Simulation summary

We ran r2SCAN on Tc3V2Ti (P-3m1) and found that its atomic volume is 14.0 A^3/atom. When W3Te3Se2S (Pnnm) is calculated with r2SCAN+rVV10, the atomic volume is 22.9 A^3/atom.